Simulation summary

slab model of the orthorhombic Pbcn ZrO$_{2}$ (100) surface (free-standing, 6 cation layers), indices for (a, b, c) = (5.0, 5.6, 5.2) Å, 1 H$_{2}$O(ads) per 29 Å² on each side by HSE06 on r²SCAN+rVV10 geometries (remark: this method missed its lab check; the Pbcn crystal isn't quite a minimum; sensitive to the arrangement of H; the k-mesh can miss a band edge) -> ionisation energy (from the bulk band edge, mean of both faces) 8.06 eV
free-standing HfO$_{2}$ slab (parent phase: tetragonal P42/nmc, orientation: (110), cation layers: 8), planes indexed in a 3.6 Å × 3.6 Å × 5.2 Å cell, no surface passivation, after in-plane cell relaxation, using pre-relaxation areas by r²SCAN+rVV10 (remark: the same calculation in HSE06 missed its lab check; the k-mesh can miss a band edge) -> ionisation energy (from the bulk band edge, mean of both faces) 8.36 eV
substrate-free Hf$_{0.5}$Zr$_{0.5}$O$_{2}$ film 6 cation layers thick, cut parallel to the (001) plane of the monoclinic P21/c crystal, alternating Hf/Zr layers, coverage of 2 NH$_{3}$ per 27 Å² surface cell on each side by one-shot HSE06 on r²SCAN+rVV10 orbitals and geometries (remark: this method missed its lab check; sensitive to the arrangement of H; the k-mesh can miss a band edge) -> ionisation energy (from the bulk band edge, face with the higher vacuum level) 5.43 eV, ionisation energy (from the bulk band edge, face with the lower vacuum level) 5.25 eV